Q: What does scalar-relativistic CCSD(T) give for a free pair of neutral tin and iodine atoms (lowest-lying state found, measured from the free-atom dissociation limit) (remark: not checked against measurements)?
A: The interatomic potential at 1.5 Å is 40.11 eV, the interatomic potential at 1.6 Å is 26.93 eV, the interatomic potential at 1.8 Å is 11.13 eV, the interatomic potential at 2 Å is 3.261 eV, the interatomic potential at 2.2 Å is -0.538 eV and the interatomic potential at 2.4 Å is -2.223 eV.

Task: estimate the r2SCAN ΔSCF on r2SCAN+rVV10 geometries result for a surface Mo atom (bonded to 2 O and 10 Mo, and to O of the adsorbate; 1.1 Å below the adsorbate-free surface's top heavy atom) beside reacted SiMe3(OEt) (split into C3H9Si (on O) and C2H5O (on Mo)) on Mo(110), with half a layer of O in threefold hollows (2×1) (coverage 0.89 per nm²) (remark: its lab check passed, but had no case like this; other products may be lower).
Answer: BE(Mo 3d5/2) relative to the Fermi edge with single-line experimental calibration 228.35 eV, Mo 3d5/2 CLS relative to the substrate component 0.46 eV, initial-state contribution to the Mo 3d5/2 core-level shift relative to the substrate peak 0.61 eV and final-state component of the Mo 3d5/2 CLS (referenced to the substrate line) -0.15 eV

Q: What does ωB97M-V//ωB97X-D3(BJ) give for gaseous IrMeCl2 (name: dichloro(methyl)iridium) (remark: not checked against measurements)?
A: The vertical ionization energy is 9.45 eV, the EA_vert is 2.60 eV, the AEA is 2.83 eV and the negative-ion vertical detachment energy is 2.92 eV.

Task: estimate the r²SCAN result for N_{i} in AuAl2 (Fm-3m, #225) (at 1 bar N2, assuming no compound formation) (remark: not checked against measurements).
Answer: base-10 logarithm of the solid solubility of nitrogen at 100 °C in atoms per matrix atom -22.1, base-10 logarithm of the solid solubility of nitrogen at 400 °C in atoms per matrix atom -13.8 and base-10 logarithm of the solid solubility of nitrogen at 800 °C in atoms per matrix atom -9.9

Task: estimate the r²SCAN result for H_{i} in Pt (Fm-3m, #225) (H at its preferred site, with 4 Pt in its coordination shell) (remark: run without spin, though r2SCAN would give the crystal moments; rough, from a coarse k-mesh).
Answer: relaxation volume 4.4 Å3

Task: estimate the RPBE-D3(0) on r2SCAN+rVV10 geometries result for one O atom on free-standing monolayer h-BN with a single N vacancy (the relaxed defect's two sides differ, and one is called the upper, where it lands from above).
Answer: total magnetic moment 1 Bohr magnetons

Task: estimate the HSE06-D3(BJ)//r2SCAN+rVV10 result for the etch reaction CuCl2(s) + 2 Hacac(g) → Cu(acac)2(g) + 2 HCl(g) of bulk crystalline CuCl2 (C2/m) (remark: only r2SCAN+rVV10 has a lab check's verdict).
Answer: ΔE_rxn per atom removed (overall reaction) 1.75 eV

Q: What does one-shot HSE06 on r2SCAN+rVV10 orbitals and geometries give for a freestanding ZrO2 membrane with (-101) faces and 8 cation layers, derived from the monoclinic P21/c polymorph (H2O uptake: 4 per 35 Å² per face) (remark: not checked against measurements; some molecules are loosely bound and turn easily; sensitive to the arrangement of H; the k-mesh can miss a band edge)?
A: The two-surface average ionization energy (IE) is 7.02 eV, the mean electron affinity of the two faces is 1.63 eV and the computed E_gap (counting any surface states) is 5.4 eV.

Q: What does rev-vdW-DF2 give for the reaction Ru(CH2CHCHCH2)(PhEt)* → Ru(PhEt)* + CH2CHCHCH2* on Ru(0001) precovered with 7.5 H per nm² (1.59 nm² cell, PhEt: ethylbenzene) (remark: the barrier may be far too high, as the path may not begin at the reactant's lowest pose; DFT didn't follow the whole path)?
A: The r(Ru···C) of the scissile bond in the transition structure is 3.08 Å, the magnitude of the TS imaginary frequency with the slab atoms held fixed is 56 cm-1, the transition-state net Bader charge of the adsorbate is -0.60 e and the ΔE_ZPE‡ for the forward reaction is -0.07 eV.

Q: What does transition-state theory on rev-vdW-DF2//r2SCAN+rVV10 (no better than guessing on published processes) give for the initial uptake of tricarbonyl(1,3-cyclohexadiene)ruthenium after the inhibitor bis(dimethylamino)dimethylsilane (100 Pa; a full layer wherever it stays) on bare TiN(100) versus amorphous Si3N4 with 4.3 NH2 and 4.3 NH per nm² (precursor at 10 Pa) (remark: this method missed its lab check on sticking probabilities; first steps on ideal surfaces, not a film's selectivity; one patch of a glass that a learned potential made; the limits are for a further step that takes 1 s or no time; the slab has a lower form; this approach missed its lab check on selectivity; uptake on TiN(100) is rough)?
A: The lower limit of the base-10 logarithm of the rate of uptake on TiN(100) relative to that on Si3N4 at 150 °C is 9.7, the lower limit of the base-10 logarithm of the rate of uptake on TiN(100) relative to that on Si3N4 at 250 °C is 7.6, the lower limit of the base-10 logarithm of the rate of uptake on TiN(100) relative to that on Si3N4 at 350 °C is 6.2, the upper bound on log10(r_TiN(100)/r_Si3N4) at 150 °C is 14.7, the upper bound on log10(r_TiN(100)/r_Si3N4) at 250 °C is 11.5 and the upper bound on log10(r_TiN(100)/r_Si3N4) at 350 °C is 9.3.

Q: What does HSE06 ΔSCF on r2SCAN+rVV10 geometries give for an F atom (in F4H2MoN; bonded to Mo) of the adsorbed product of the step N-MoF5* + NH3 → N-MoF4(NH2)* + HF (earlier: MoF6 binds at N-H and loses F as HF) on (0001) surface of β-Si3N4 with NH2 and NH coverages of 6.0 and 6.0 nm⁻² (adsorbed at an areal density of 0.67/nm²) (remark: its lab check passed, but had no case like this; the product may have lower forms; less sure, as electrons probably drifted into a level that the hole pulls down)?
A: The F 1s binding energy (referenced to the vacuum level of the adsorbate-free surface, calibrated to one measured line) is 686.89 eV.

Q: What does HSE06 on r2SCAN geometries give for the coherent twin boundary on (111) in ZnSe (F-43m) (a rotation twin, under 2% tensile biaxial strain in the plane)?
A: The electron potential-energy step across the fault, towards the cation face is 0.019 eV.

Q: What does transition-state theory with Eckart tunneling on r2SCAN-D4//ωB97X-D3(BJ) give for the gas-phase protolysis Mo(CH2CHCH2)Cp(CO)2 + HCOOH → Mo(CH2CHCH2)(HCOO)(CO)2 + CpH (remark: the same calculation in ωB97M-V missed its lab check on rates; part of the path wasn't followed, so the barrier may be higher)?
A: The log10 rate constant (cm3 molecule-1 s-1, 100 °C, high-P limit) is -31.9, the log10 rate constant (cm3 molecule-1 s-1, 200 °C, high-P limit) is -28.4, the log10 rate constant (cm3 molecule-1 s-1, 300 °C, high-P limit) is -26.0 and the log10 rate constant (cm3 molecule-1 s-1, 400 °C, high-P limit) is -24.3.

Q: What does PBEsol ΔSCF on r2SCAN+rVV10 geometries give for an O atom (in C3H9O3Si; bonded to C and Si; one of 2 alike) of the adsorbed product of the step O-H* + SiPh(OMe)3 → O-Si(OMe)3* + C6H6 on amorphous SiO2 with 4.1 OH per nm² (coverage 0.69 per nm²) (remark: its lab check passed, but had no case like this; one small patch, and a learned potential made the glass; the surface is metastable, as it has a lower form; the product may have lower forms)?
A: The O 1s binding energy (referenced to the vacuum level of the adsorbate-free surface, calibrated to one measured line) is 538.24 eV and the O 1s CLS relative to the substrate component is 0.08 eV.

Q: What does transition-state theory on optB88-vdW//r2SCAN+rVV10 give for the reaction O-[C3H7Cl2Si]* + Hf(NMe2)4 → O-Hf(NMe2)3* + [C3H7Cl2Si]NMe2* (Hf(NMe2)4 = tetrakis(dimethylamido)hafnium) at a full inhibitor layer of trichloro(propyl)silane (bound by Si(nPr)Cl3 + H* → SiC3H7Cl2* + HCl; 2.5 per nm²) on amorphous HfO2 with 6.7 OH per nm² (1.19 nm² cell, gas at 10 Pa) (remark: not checked against measurements; one patch of a glass that a learned potential made; other bonds change too; with estimated vibrations)?
A: The log₁₀ of the net reaction rate per surface site (s⁻¹) at 150 °C, side reactions ignored is -25.1, the log₁₀ of the net reaction rate per surface site (s⁻¹) at 250 °C, side reactions ignored is -21.6 and the log₁₀ of the net reaction rate per surface site (s⁻¹) at 350 °C, side reactions ignored is -19.4.

Q: What does r²SCAN give for an O vacancy capturing one H in amorphous In-Ga-O (In:Ga = 3:1) (+1 charge state, H coordinated by three In (1.88, 2.16, 2.44 Å) and 2.55 Å from the closest O) (remark: a learned potential made the glass; this method's wavenumbers just missed their lab check)?
A: The highest harmonic wavenumber of H is 1300 cm-1 and the net Bader charge of H is -0.48 e.

Task: estimate the r2SCAN with HSE06 band edges result for Pt_{i} in 4H-SiC (P63mc, #186) (dopant-favourable growth limit, μ_Pt − μ_Pt(elemental) = -0.86 eV) (remark: a lower state may be missing; an unsure finite-size correction; not checked against measurements).
Answer: defect formation energy ΔH_D,q (q = +4, E_F = E_V) 8.22 eV and defect formation energy ΔH_D,q (q = +3, E_F = E_V) 8.25 eV

Q: What does r²SCAN give for an O atom (of a hydroxyl; neighbours Zn at 2.08 Å (which has 4 O), In at 2.18 Å (5 O), In at 2.35 Å (6 O); H at 0.985 Å; 0.99 Å from the defect) at interstitial H (charge +1; as a hydroxyl; nearest metals In at 2.5 Å, In at 2.7 Å, Zn at 2.7 Å, In at 2.9 Å and In at 3.1 Å) in amorphous multicomponent oxide with In, Ga and Zn cations in a mole ratio of 10:1:1 (remark: such values missed their lab check; a learned potential made the glass)?
A: The C_Q (e²qQ/h) of ¹⁷O is -5.23 MHz and the EFG asymmetry parameter η is 0.50.

Q: What does rev-vdW-DF2 give for CH3 adsorbed on Si-terminated Mo5Si3(110)?
A: The shortest interfacial C–Mo bond, adsorbate C to surface Mo is 2.24 Å, the shortest interfacial H–Mo bond, adsorbate H to surface Mo is 2.05 Å and the d_max(C-H) within the adsorbate is 1.14 Å.

Q: What does ωB97M-V//ωB97X-D3(BJ) give for the reaction SnCl(OH)(g) + e⁻ → Sn(OH)⁺(g) + Cl⁻(g) + e⁻ (remark: not checked against measurements)?
A: The reaction threshold energy from thermochemistry at 0 K is 7.25 eV.

Q: What does HSE06 on r2SCAN geometries give for an O atom (bonded to 1 Ga and 3 Zn; 2.43 Å from the defect) at an O vacancy holding one H (charge -1; as H on metal; the missing O was bonded to 1 In and 3 Zn; nearest metals Ga at 1.5 Å, In at 1.8 Å, Zn at 2.5 Å, Zn at 2.6 Å and Zn at 3.3 Å) in amorphous In-Ga-Zn oxide (In:Ga:Zn = 1:1:4) (remark: such values missed their lab check; a learned potential made the glass; metals trap two of the electrons, and in HSE06 such forms are almost never as stable as charge +1)?
A: The C_Q (e²qQ/h) of ¹⁷O is 1.31 MHz.

Q: What does r2SCAN + Boltzmann transport with a constant mean free path give for Rh3Ga5 (P-1) (r2SCAN structure, axes a < b < c) (remark: this method missed its lab check; a component's sign depends on the scattering that is assumed; the bands' parts of the mean Hall coefficient nearly cancel, so unequal scattering could change even its sign)?
A: The orientationally averaged weak-field ordinary Hall coefficient at 295 K is 0.174 ×10⁻¹⁰ m³/C.

Task: estimate the HSE result for Re on Zn's site in ZnTe (F-43m) (with the pure elements as reservoirs) (remark: a hybrid suits this metal reservoir poorly; not checked against measurements).
Answer: formation energy (E_F = E_g/2) 4.42 eV, stable charge state q at midgap E_F 0.00 e, defect formation energy ΔH_D,q (q = +1, E_F = E_V) 3.46 eV, defect formation energy ΔH_D,q (q = 0, E_F = E_V) 4.42 eV, defect formation energy ΔH_D,q (q = -1, E_F = E_V) 6.41 eV and defect formation energy ΔH_D,q (q = -2, E_F = E_V) 8.42 eV

Q: What does HSE give for a Si dangling bond (backed by two Si and one O) with added F near the interface of SiO2 on Si(001) (model 3) (z = 0.8 Å into Si, with z = 0 at interface 2) (remark: one site in one model; shallow levels aren't counted; a lower structure may be missing)?
A: The thermodynamically stable charge state across the entire band gap of Si is 0.00 e.